Calculated properties

DFT-r2SCAN run on Sr5Ta3SbO15 (P3m1) (remark: doubtful: the cell and its end members may not have kept one structure) finished: mixing energy relative to Sr5Ta4O15 and Sr5Sb4O15 in the P-3m1 structure = -1.126 meV atom⁻¹